Simulation summary

crystal; functional; interatomic distance between the central arsenic atom and the chlorine atom of the ligand [Å]; interatomic distance between the central arsenic atom and the oxygen atom of the ligand [Å]; IAO atomic charge at the As center [e]; q(As) of the central atom from Bader analysis [e]
gaseous AsCl2(OtBu); PBE0-D3(BJ); 2.205; 1.729; 0.98; 1.56